Within r²SCAN, WPt2 in P63/mmc is found to have an energy of formation of -0.15 eV/atom.

Within r²SCAN+rVV10, MgB4 in Pnma is found to have an energy of formation of -0.18 eV/atom. As measured, it has a formation enthalpy of -25.1 kcal/mol (298 K, high-temperature equilibrium).

KHf2Au3Ga3 in P-6m2 was studied in r²SCAN+rVV10, where its energy of formation equals -0.48 eV/atom.

BaO6 in C2/m was studied in r²SCAN+rVV10, where its energy of formation equals -0.84 eV/atom.